Calculated properties

According to r²SCAN, Nb5Mo [C2/m] has a bulk modulus B_0 of 187 GPa.
According to r2SCAN, against HSE06's band edges, an interstitial silver atom in ordered Mg2.5Zn0.5N2 [Pmmn] has a min(E_T − E_V, E_C − E_T) for the deepest defect level of 0.46 eV.
At the r²SCAN level, the (210) surface of La3SnC [Pm-3m] (remark: perhaps lowered by a distortion) shows a specific surface energy of 0.92 J/m2.
According to the study of adsorption in HSE06 (starting from r2SCAN's structures), a CuGa2AsS2(100) slab [I-4m2] has a ΔE_ads(NH3) at the HSE06 level of -1.55 eV.